Simulation summary

Within RPBE, orthorhombic MoGe₂ is found to have a density of states N(E) averaged over approximately EF ± 0.4 eV of 0.157 states/eV per atom.
Within PBE+D3, AuHg3O2 in Pmma (on the lattice of TlHg3O2) is found to have a density of states N(E) averaged over approximately EF ± 0.4 eV of 0.427 states/eV per atom.
Within WC, Nb3WO8 in C2/m (-1.5% biaxial strain in the (001) plane) is found to have a density of states N(E) averaged over approximately EF ± 0.4 eV of 0.428 states/eV per atom.
Within GGA-PBEsol, Ru2CoNiSi8 in P4mm (at 6 GPa) is found to have a density of states N(E) averaged over approximately EF ± 0.4 eV of 0.390 states/eV per atom.
Within DFT-LDA, Ni3Al7 in Im-3m (remark: doubtful) is found to have a density of states N(E) averaged over approximately EF ± 0.4 eV of 0.248 states/eV per atom.
Within GGA-PBE, B2 PdMn in Pm-3m (+3% biaxial strain in the (110) plane) is found to have a density of states N(E) averaged over approximately EF ± 0.4 eV of 0.571 states/eV per atom, a maximum spin magnetic moment on a single atom of 3.944 Bohr magnetons, a strain-induced change in total energy of 13.92 meV per atom and an avg. in-plane stress (+ = tension) of 5.136 GPa. When unstrained PdMn (P4/mmm) is measured, the ordered moment is 4.4 μB (for Mn, neutron diffraction).
Within GGA-PBE, trigonal In₂Al₄N₅P in P3m1 (+0.5% biaxial strain in the (0001) plane) is found to have a density of states N(E) averaged over approximately EF ± 0.4 eV of 0.042 states/eV per atom.
klockmannite CuSe in P6₃/mmc was studied in GGA-PBEsol, where its density of states N(E) averaged over approximately EF ± 0.4 eV equals 0.329 states/eV per atom.
Within r2SCAN+rVV10, hexagonal TaNb₂C₃ in P6̄m2 (remark: doubtful: the average over energy may be far from the value at the Fermi level itself, and can even change the other way) is found to have a density of states N(E) averaged over approximately EF ± 0.4 eV of 0.405 states/eV per atom.
orthorhombic ScCu₆Al₆ in Immm was studied in r²SCAN, where its density of states N(E) averaged over approximately EF ± 0.4 eV equals 0.279 states/eV per atom.
Within GGA-PBE, trigonal HfNb₂V₃N₆ in P3m1 is found to have a density of states N(E) averaged over approximately EF ± 0.4 eV of 0.392 states/eV per atom.
trigonal SnGeSe₄ in P3̄m1 (+1.5% shear strain between [0001] and [1-100]) was studied in r2SCAN+rVV10, where its density of states N(E) averaged over approximately EF ± 0.4 eV equals 0.198 states/eV per atom.
WMo2N3 in P-3m1 was studied in DFT-LDA, where its density of states N(E) averaged over approximately EF ± 0.4 eV equals 0.454 states/eV per atom.
cubic Ni in Fm3̄m (no spin) was studied in rSCAN (remark: doubtful: the average over energy may be far from the value at the Fermi level itself, and can even change the other way), where its density of states N(E) averaged over approximately EF ± 0.4 eV equals 2.105 states/eV per atom.
Within GGA-PBE, trigonal NiPt in P3m1 (no spin) (remark: doubtful) is found to have a density of states N(E) averaged over approximately EF ± 0.4 eV of 1.900 states/eV per atom.
Within DFT-LDA, orthorhombic Hf₃TiS₈ in Cmmm (remark: doubtful) is found to have a density of states N(E) averaged over approximately EF ± 0.4 eV of 0.399 states/eV per atom.
trigonal TaMo₂N₃ in P3̄m1 was studied in GGA-PBEsol, where its density of states N(E) averaged over approximately EF ± 0.4 eV equals 0.417 states/eV per atom and its energy relative to the P6̄m2 ordering equals 1.422 meV per atom.
trigonal Hf₂WMo₃N₆ in P3m1 (-0.75% biaxial strain in the (0001) plane) was studied in optB88-vdW, where its density of states N(E) averaged over approximately EF ± 0.4 eV equals 0.355 states/eV per atom.
monoclinic HfTi₂N₃ in C2/m (-3% biaxial strain in the (001) plane) was studied in GGA-PBEsol, where its density of states N(E) averaged over approximately EF ± 0.4 eV equals 0.360 states/eV per atom, its strain-induced change in total energy equals 34.22 meV per atom and its avg. in-plane stress (+ = tension) equals -18.82 GPa.
Within PBE+D3, trigonal Au₄Ga₄SSe₇ in P3m1 (at 2 GPa) is found to have a density of states N(E) averaged over approximately EF ± 0.4 eV of 0.490 states/eV per atom.
cubic NiPdRh₄S₈ in F4̄3m (+2.4% biaxial strain in the (001) plane, other dimensions held) was studied in GGA-PBE, where its density of states N(E) averaged over approximately EF ± 0.4 eV equals 0.675 states/eV per atom, its strain-induced change in total energy equals 14.72 meV per atom and its avg. in-plane stress (+ = tension) equals 5.372 GPa.
Within DFT-LDA, MnSe2 in Pa-3 is found to have a density of states N(E) averaged over approximately EF ± 0.4 eV of 0.823 states/eV per atom, a spin polarisation near the Fermi level of -86.83 % and a maximum spin magnetic moment on a single atom of 1.060 Bohr magnetons. In the lab, MnSe2 (cubic, Pa-3) shows an ordered moment of 5 μB (for Mn, 4.2 K).
Sn6C5Ge in P3m1 was studied in DFT-LDA, where its density of states N(E) averaged over approximately EF ± 0.4 eV equals 0.132 states/eV per atom.
monoclinic TaNbMo₄P₆ in Cm (-1.5% biaxial strain in the (100) plane) was studied in GGA-PBE (remark: doubtful: the average over energy may be far from the value at the Fermi level itself, and can even change the other way), where its density of states N(E) averaged over approximately EF ± 0.4 eV equals 0.437 states/eV per atom.
Within DFT-LDA, Fe2Co3Ni3 in Pmc21 is found to have a density of states N(E) averaged over approximately EF ± 0.4 eV of 1.014 states/eV per atom, a spin polarisation near the Fermi level of -30.48 % and a maximum spin magnetic moment on a single atom of 2.632 Bohr magnetons.
HfZr3N4 in P-3m1 (at 12 GPa) was studied in revPBE, where its density of states N(E) averaged over approximately EF ± 0.4 eV equals 0.249 states/eV per atom.
orthorhombic Ca₃Ga₈ in Immm (-1% biaxial strain in the (001) plane) was studied in GGA-PBEsol, where its density of states N(E) averaged over approximately EF ± 0.4 eV equals 0.348 states/eV per atom, its strain-induced change in total energy equals 1.602 meV per atom and its avg. in-plane stress (+ = tension) equals -1.298 GPa.
rhombohedral Zr₃TiZn₈ in R3m (+0.75% uniaxial strain along [0001]) was studied in DFT-LDA, where its density of states N(E) averaged over approximately EF ± 0.4 eV equals 1.014 states/eV per atom.
Within optB88-vdW, Mo3ReS6Se2 in Cm (+4.5% shear strain between [100] and [010]) is found to have a density of states N(E) averaged over approximately EF ± 0.4 eV of 0.282 states/eV per atom.
Within GGA-PBEsol, CuGa2O4 in Fd-3m (remark: not the ground state; doubtful) is found to have a density of states N(E) averaged over approximately EF ± 0.4 eV of 0.488 states/eV per atom.
NbWMo2Se8 in Pmm2 (+1.5% biaxial strain in the (010) plane) was studied in rev-vdW-DF2 (remark: doubtful), where its density of states N(E) averaged over approximately EF ± 0.4 eV equals 0.282 states/eV per atom.
Within r²SCAN, orthorhombic W₂MoS₉ in Cmmm (at 0.5 GPa) is found to have a density of states N(E) averaged over approximately EF ± 0.4 eV of 0.547 states/eV per atom.